Calculations on a Zn atom (bonded to 4 O; 3.84 Å from the defect) at interstitial H (charge +1; as a hydroxyl; nearest metals Zn at 2.4 Å, In at 2.5 Å, Zn at 2.5 Å, In at 2.9 Å and Zn at 3.1 Å) in amorphous In-Zn-O with In:Zn = 2:1 with LAK on r2SCAN geometries (remark: such values missed their lab check; a learned potential made the glass) yield a ⁶⁷Zn NQCC (C_Q) of 35.8 MHz.

With HSE06, we obtain for the point defect Sn(Zn) in zincite (ZnO) (total magnetization (μB): 0 for q = +2, 1 for q = +1) (remark: from an extrapolated curve; such values missed their lab check) a Franck–Condon shift d_FC in charge state +1, from the geometry of charge state +2 of 0.36 eV and an electron–phonon coupling strength (Huang–Rhys factor) in charge state +1, from the geometry of charge state +2 of 8.4.

Calculations on a suspended (110)-oriented film, 2.94 nm in thickness, of MoSi2 [I4/mmm] (13-atomic-layer slab, ordered H adsorption on the top side at a coverage of 5.6 × 10¹⁴ atoms/cm²) with RPBE on rescaled r2SCAN geometries (remark: this method missed its lab check on elements' work functions) yield a work function Φ averaged over both faces of 4.71 eV.

Calculations on tetragonal (P42/nmc) Hf0.5Zr0.5O2 with N on 3.12% of the anion sites and compensating vacancies on 1.56% of the O sites (clamped to the polar phase's (111) plane at -2% biaxial strain, in its own lowest orientation, one quasi-random Hf16Zr16O61N2 cell) with HSE06 on r2SCAN+rVV10 geometries (remark: not checked against measurements) yield a calculated band gap E_g (counting any defect levels) of 5.21 eV.